hybrid DFT (HSE06) gives La₂(CN₂)₃ in C2/m a net spin moment of 0.0 Bohr magnetons per atom. DFT (r2SCAN) predicts that TaMn₃Ni₁₂ intermetallic in Im-3m has a net spin moment of 1.0 Bohr magnetons per atom. DFT (r2SCAN) gives luberoite (Pt₅Se₄) a net spin moment of 0.0 Bohr magnetons per atom. DFT (r2SCAN) predicts that Sr2Ag5Zn5 in Pmmm has a net spin moment of 0.0 Bohr magnetons per atom. r²SCAN+rVV10 gives HoZnAsO in R-3m (remark: 4f moments left out) a net spin moment of 0.0 Bohr magnetons per atom. r²SCAN+U gives spinel cobalt chromite in Fd-3m a net spin moment of 0.4 Bohr magnetons per atom. When it is measured, the saturation moment per atom is 0.0257 μB (spinel). DFT (r2SCAN) gives sodium chromium telluride (NaCr₂Te₄) in P2/m (remark: the magnetic order is undecided) a net spin moment of 0.8 Bohr magnetons per atom. HSE06+D3 predicts that Sr₂SCl₂ in P-3m1 has a net spin moment of 0.0 Bohr magnetons per atom. DFT (r2SCAN) gives CuGePSe in R3m a net spin moment of 0.0 Bohr magnetons per atom. r²SCAN+U gives natisite-type lithium vanadyl silicate a net spin moment of 0.0 Bohr magnetons per atom. DFT (r2SCAN) predicts that nickel gallium boride (Ni₂₁Ga₂B₆) in Fm-3m (remark: the magnetic order is undecided) has a net spin moment of 0.1 Bohr magnetons per atom. DFT (r2SCAN) predicts that scandium titanium nitride (Sc₃Ti₅N₈) in R-3m has a net spin moment of 0.0 Bohr magnetons per atom.